Q: What does GGA-PBEsol give for Ba-site-substituted BaTiO3 in the perovskite structure (4 Pb per 8 f.u.) (constant-strain, single-domain values at 0 K for one stress-free quasirandom P42mc structure, pseudocubic axes ordered a ≤ b ≤ c) (remark: the same calculation in r2SCAN+rVV10 missed its lab check; the cell is polar, so this may be a frozen ferroelectric's response)?
A: The ΔD/(ε_0 ΔE) along b between E = ±1 MV/cm is 156, the change in polarization along b on applying 1 MV/cm is 13.69 μC/cm² and the dielectric energy density at an applied field of 1 MV/cm in the b direction is 6.27 J/cm³.

Task: estimate the r2SCAN+rVV10 with PBEsol's Born charges and ε∞ result for perovskite SrZrO3 with 1 Zn for Zr and 1 O vacancy in 8 formula units (lowest arrangement found, stress-free, space group P1, pseudocubic axes a ≤ b ≤ c, single domain at 0 K and fixed strain) (remark: not checked against measurements).
Answer: relative permittivity ε_r in the a direction from the D–E chord between ±1 MV/cm 31.5, change in a-axis polarization from 0 to 1 MV/cm for the field polarity with the smaller response 2.69 μC/cm², dielectric energy density under 1 MV/cm applied in the less polarizable sense along a 1.33 J/cm³, dielectric polarisation induced along a by a 1 MV cm⁻¹ field in the higher-permittivity sense 2.71 μC/cm² and ESD at 1 MV/cm along a (softer bias polarity) 1.36 J/cm³

Task: estimate the LDA result for RP Ca5Zr4O13 (clamped (fixed-strain) response of stress-free Cmc2_1, a ≤ b on the ideal Ruddlesden-Popper axes, one domain, 0 K) (remark: not checked against measurements).
Answer: relative permittivity ε_r in the c direction from the D–E chord between ±1 MV/cm 29.1, induced polarisation along the c axis at 1 MV/cm 2.49 μC/cm² and volumetric capacitive energy density at 1 MV cm⁻¹ along c 1.24 J/cm³

Task: estimate the LDA result for perovskite CaTiO3:Nd,Al (3 Nd_Ca + 3 Al_Ti per 8 f.u.) (single SQS realization, relaxed to zero stress then held at constant strain, P1 symmetry, a ≤ b ≤ c in the pseudocubic frame, monodomain state at 0 K) (remark: the same calculation in r2SCAN+rVV10 missed its lab check; the perovskite cell's tilts and polarity may come from its cation order; the cell is polar, so this may be a frozen ferroelectric's response; r2SCAN+rVV10 overestimates undoped CaTiO3's permittivity).
Answer: relative permittivity ε_r in the a direction from the D–E chord between ±1 MV/cm 52.5, change in a-axis polarization from 0 to 1 MV/cm for the field polarity with the smaller response 4.56 μC/cm², dielectric energy density under 1 MV/cm applied in the less polarizable sense along a 2.22 J/cm³, dielectric polarisation induced along a by a 1 MV cm⁻¹ field in the higher-permittivity sense 4.57 μC/cm² and ESD at 1 MV/cm along a (softer bias polarity) 2.24 J/cm³

Task: estimate the r2SCAN+rVV10 with PBEsol's Born charges and ε∞ result for perovskite SrTiO3:Na,Ta (1 Na_Sr + 1 Ta_Ti per 8 f.u.) (one SQS cell, no residual stress, Cm, pseudocubic axes a ≤ b ≤ c, single domain, 0 K, strain held fixed) (remark: this method missed its lab check; seems to include a switch that may be irreversible; the cell is polar, so this may be a frozen ferroelectric's response; omits the quantum motion that keeps real SrTiO3 non-polar).
Answer: relative permittivity ε_r in the c direction from the D–E chord between ±1 MV/cm 218, induced dipole moment per unit volume at 1 MV/cm along +c or −c, whichever is dielectrically stiffer 8.30 μC/cm², energy-storage density W at E = 1 MV/cm (E ∥ c, stiffer polarity) 3.80 J/cm³, field-induced polarisation along c at 1 MV/cm, softer sense 30.10 μC/cm² and capacitive energy density at a c-axis field of 1 MV/cm (dielectrically softer polarity) 7.49 J/cm³

Q: What does r2SCAN+rVV10 with PBEsol's Born charges and ε∞ give for Sb-doped anatase TiO2 (4 Sb on Ti sites and 1 Ti vacancy per 16 formula units) (lowest-energy configuration found, relaxed to zero stress, space group P1, parent anatase axes with a ≤ b, single domain at 0 K and constant strain) (remark: this method missed its lab check)?
A: The ΔD/(ε_0 ΔE) along b between E = ±1 MV/cm is 36.5, the polarization change ΔP along b under a field of 1 MV/cm applied in the stiffer sense is 3.11 μC/cm², the b-axis energy storage density (ESD) at 1 MV/cm in the stiffer sense is 1.54 J/cm³, the ΔP_b from 0 to 1 MV/cm (E ∥ b, softer sense) is 3.17 μC/cm² and the energy storage density at 1 MV/cm along b, in the softer direction is 1.58 J/cm³.

Q: What does GGA-PBEsol give for perovskite KTaO3 with 2 Na for K in 8 formula units (one quasi-random cell, stress-free, space group P4/mmm, pseudocubic axes a ≤ b ≤ c, single domain at 0 K and fixed strain) (remark: the same calculation in r2SCAN+rVV10 missed its lab check; the soft mode is very sensitive to the pseudopotentials)?
A: The relative permittivity ε_r in the c direction from the D–E chord between ±1 MV/cm is 170, the induced polarisation along the c axis at 1 MV/cm is 14.93 μC/cm² and the volumetric capacitive energy density at 1 MV cm⁻¹ along c is 5.17 J/cm³.

Task: estimate the LDA result for an anatase cell of 16 TiO2 units with 1 Be and 1 W occupying Ti positions (lowest-energy configuration found, relaxed to zero stress, space group P1, parent anatase axes with a ≤ b, single domain at 0 K and constant strain) (remark: the same calculation in r2SCAN+rVV10 missed its lab check; the cell is polar, so this may be a frozen ferroelectric's response).
Answer: ΔD/(ε_0 ΔE) along b between E = ±1 MV/cm 50.0, polarization change ΔP along b under a field of 1 MV/cm applied in the stiffer sense 4.33 μC/cm², b-axis energy storage density (ESD) at 1 MV/cm in the stiffer sense 2.15 J/cm³, ΔP_b from 0 to 1 MV/cm (E ∥ b, softer sense) 4.34 μC/cm² and energy storage density at 1 MV/cm along b, in the softer direction 2.15 J/cm³

Task: estimate the GGA-PBEsol result for rutile-phase TiO2 doped substitutionally with 2 La in place of Ti and interstitially with 2 Li per 8 formula units (configuration: lowest energy found, geometry: stress-free, space group: P1, axes: ideal rutile with a ≤ b, single domain, 0 K, fixed strain) (remark: the same calculation in r2SCAN+rVV10 missed its lab check; the rutile cell is partly reconstructed; undoped rutile TiO2 comes out much too soft).
Answer: relative permittivity ε_r in the a direction from the D–E chord between ±1 MV/cm 23.0, change in a-axis polarization from 0 to 1 MV/cm for the field polarity with the smaller response 1.95 μC/cm², dielectric energy density under 1 MV/cm applied in the less polarizable sense along a 0.97 J/cm³, dielectric polarisation induced along a by a 1 MV cm⁻¹ field in the higher-permittivity sense 1.95 μC/cm² and ESD at 1 MV/cm along a (softer bias polarity) 0.98 J/cm³

Q: What does r2SCAN+rVV10 with PBEsol's Born charges and ε∞ give for TiO2:P (rutile, 4 P_Ti and 1 V_Ti in 12 formula units) (configuration: lowest energy found, geometry: stress-free, space group: C2, axes: ideal rutile with a ≤ b, single domain, 0 K, fixed strain) (remark: this method missed its lab check; the rutile cell is partly reconstructed; undoped rutile TiO2 comes out much too soft)?
A: The relative permittivity ε_r in the c direction from the D–E chord between ±1 MV/cm is 21.2, the induced polarisation along the c axis at 1 MV/cm is 1.79 μC/cm² and the volumetric capacitive energy density at 1 MV cm⁻¹ along c is 0.89 J/cm³.

Q: What does LDA give for Sr-site-substituted SrHfO3 in the perovskite structure (1 Cd per 8 f.u.) (single-domain P-4m2 phase at 0 K, strain fixed at the stress-free geometry, pseudocubic a ≤ b ≤ c) (remark: not checked against measurements)?
A: The relative permittivity ε_r in the c direction from the D–E chord between ±1 MV/cm is 51.3, the induced polarisation along the c axis at 1 MV/cm is 4.46 μC/cm² and the volumetric capacitive energy density at 1 MV cm⁻¹ along c is 2.15 J/cm³.

Task: estimate the GGA-PBEsol result for indium- and chlorine-doped TiO2 anatase (1 In in place of titanium and 1 Cl in place of oxygen in 16 formula units) (lowest-energy configuration found, zero stress, SG Pm, ideal anatase axes a ≤ b, single-domain, 0 K, strain held fixed) (remark: the same calculation in r2SCAN+rVV10 missed its lab check; the cell is polar, so this may be a frozen ferroelectric's response).
Answer: ΔD/(ε_0 ΔE) along b between E = ±1 MV/cm 90.3, change in polarization along b on applying 1 MV/cm 7.90 μC/cm² and dielectric energy density at an applied field of 1 MV/cm in the b direction 3.59 J/cm³

Q: What does LDA give for rutile TiO2 with 1 Er for Ti and 1 interstitial H in 16 formula units (lowest arrangement found, stress-free, space group P1, the ideal rutile cell's axes a ≤ b, single domain at 0 K and fixed strain) (remark: the same calculation in r2SCAN+rVV10 missed its lab check; the rutile cell can't hold a distortion that may lower it; the cell is polar, so this may be a frozen ferroelectric's response; undoped rutile TiO2 comes out much too soft)?
A: The relative permittivity ε_r in the c direction from the D–E chord between ±1 MV/cm is 227, the induced dipole moment per unit volume at 1 MV/cm along +c or −c, whichever is dielectrically stiffer is 16.51 μC/cm², the energy-storage density W at E = 1 MV/cm (E ∥ c, stiffer polarity) is 7.50 J/cm³, the field-induced polarisation along c at 1 MV/cm, softer sense is 23.54 μC/cm² and the capacitive energy density at a c-axis field of 1 MV/cm (dielectrically softer polarity) is 10.60 J/cm³.

Task: estimate the r2SCAN+rVV10 with PBEsol's Born charges and ε∞ result for perovskite BaTiO3:Nd,Al (3 Nd_Ba + 3 Al_Ti per 8 f.u.) (single SQS realization, relaxed to zero stress then held at constant strain, P1 symmetry, a ≤ b ≤ c in the pseudocubic frame, monodomain state at 0 K) (remark: this method missed its lab check; the cell is polar, so this may be a frozen ferroelectric's response).
Answer: ΔD/(ε_0 ΔE) along b between E = ±1 MV/cm 164, polarization change ΔP along b under a field of 1 MV/cm applied in the stiffer sense 13.66 μC/cm², b-axis energy storage density (ESD) at 1 MV/cm in the stiffer sense 3.88 J/cm³, ΔP_b from 0 to 1 MV/cm (E ∥ b, softer sense) 15.12 μC/cm² and energy storage density at 1 MV/cm along b, in the softer direction 5.41 J/cm³

Task: estimate the r2SCAN+rVV10 with PBEsol's Born charges and ε∞ result for an anatase cell of 16 TiO2 units with 3 Ta and 1 Li occupying Ti positions (lowest-energy arrangement found, stress-free, space group Pmm2, ideal anatase cell axes with a ≤ b, single domain at 0 K and fixed strain) (remark: this method missed its lab check).
Answer: ΔD/(ε_0 ΔE) along b between E = ±1 MV/cm 73.1, change in polarization along b on applying 1 MV/cm 6.39 μC/cm² and dielectric energy density at an applied field of 1 MV/cm in the b direction 2.98 J/cm³

Q: What does LDA give for perovskite BaTiO3 with 1 In for Ti and 1 interstitial H in 8 formula units (lowest arrangement found, stress-free, space group P1, pseudocubic axes a ≤ b ≤ c, single domain at 0 K and fixed strain) (remark: the same calculation in r2SCAN+rVV10 missed its lab check; seems to include a switch that may be irreversible; the cell is polar, so this may be a frozen ferroelectric's response)?
A: The relative permittivity ε_r in the a direction from the D–E chord between ±1 MV/cm is 181, the change in a-axis polarization from 0 to 1 MV/cm for the field polarity with the smaller response is 15.54 μC/cm², the dielectric energy density under 1 MV/cm applied in the less polarizable sense along a is 5.07 J/cm³, the dielectric polarisation induced along a by a 1 MV cm⁻¹ field in the higher-permittivity sense is 16.32 μC/cm² and the ESD at 1 MV/cm along a (softer bias polarity) is 8.13 J/cm³.